Calculated properties

formula; symmetry; method; average net Bader charge per Sr atom [e]; average net Bader charge per Au atom [e]; average net Bader charge per Al atom [e]
SrAuAl6; P4/mmm; r²SCAN; 1.31; -3.61; 0.38